Crystal, Space group, Theory, Result
hexagonal BaCu₂, "P6/mmm, hexagonal", r2SCAN meta-GGA, mean Bader basin volume (Ba) 27.9 Å³; mean Bader basin volume (Cu) 22.8 Å³
orthorhombic PdPtGe₂, "Pmn2₁, orthorhombic", r2SCAN meta-GGA, mean Bader basin volume (Pd) 16.6 Å³; mean Bader basin volume (Pt) 19.6 Å³; mean Bader basin volume (Ge) 14.5 Å³